Calculated properties

Task: estimate the DFT-HSE06 result for a Hf-site vacancy (VHf) in polar orthorhombic hafnium oxide (space group Pca2₁) (net spin 0 μB at charge -2 and 1 μB at charge -3, in a metastable form at charge -2) (remark: a lower electronic state was found; one charge is never the lowest (negative U); the carrier changes its orbital on the way; one vibration describes it poorly; such barriers missed their lab check, and real ones can be far lower).
Answer: ΔEb for hole capture, q = -3 (classical, from potential energy curves along the configuration coordinate) 0.15 eV